First-principles data

With r2SCAN, we obtain for an O atom (bonded to 3 In and 1 Ga; 3.35 Å from the defect) at an O vacancy holding one H (charge +1; as H on metal; the missing O was bonded to 3 In and 1 Zn; nearest metals Zn at 1.8 Å, In at 2.1 Å, In at 2.4 Å, In at 2.5 Å and Ga at 3.6 Å) in amorphous InGaZnO4 (remark: such values missed their lab check; a learned potential made the glass) a C_Q(¹⁷O) of 1.93 MHz and an asymmetry parameter of the nuclear quadrupole interaction of 0.48.